A (010)-oriented surface of orthorhombic Ag2Se3Sn in No. 43 (t_film = 19.2 Å) was studied in hybrid DFT (HSE06), where its calculated minimum vertical band gap equals 1.020 eV.
Within hybrid DFT (HSE06), a (001)-oriented surface of monoclinic GaInTe3 in No. 14 (t_film = 5.5 Å) is found to have an electron affinity (EA) of 3.75 eV.
tetragonal Br5Cs2MoO in No. 107 was studied in DFT (LDA), where its magnetization M equals 0.11 μB/atom.
Within DFT-PBEsol, a (11-20)-oriented surface of hexagonal BaBiCu in No. 187 (t_film = 11.6 Å) is found to have a mean density of states in a window of roughly ±0.2 eV centred on E_F of 0.166 states/eV per atom.
Neutral V_Ti (next to 4 Mo, 4 Pt and 6 Ti) in tetragonal Mo2PtTi3 in No. 123 (24-atom supercell, elemental reference states) was studied in hybrid DFT (HSE06) (remark: doubtful: it includes the strain energy of another functional's geometry), where its formation energy E_f equals 3.76 eV.
Y_La (site 3 of 4) in tetragonal Al2InLa9 in No. 123 (site fraction 1/18) was studied in DFT (r2SCAN), where its substitutional energy equals 0.14 eV.
A sheet of MgI2 in P3m1 (2 layers) was studied in r2SCAN+D3(BJ)+SOC, where its direction-averaged hole mass m_h (harmonic mean) equals 0.460 m_0.
Neutral H_i in monoclinic K2Mn3S4 in No. 13 (36-site supercell) was studied in DFT (r2SCAN) (remark: not the ground state), where its total spin magnetic moment of the cell equals 59 μ_B and its largest atomic spin magnetic moment equals 4.394 μ_B.